1. triclinic C12H11BrO4S in P-1: r²SCAN+rVV10 hole mass (at 14° from a) 2.7 m_e, hole mass (at 4° from c) 6.5 m_e
2. perovskite CoGdO3: r²SCAN+U hole mass (along a) 2.3 m_e, hole mass (along b) 2.8 m_e, hole mass (along c) 6.2 m_e